CdCu3SnSiO8 [R3m]; MACE-MPA-0 (machine-learned potential); E$_f$: -1.3 eV per atom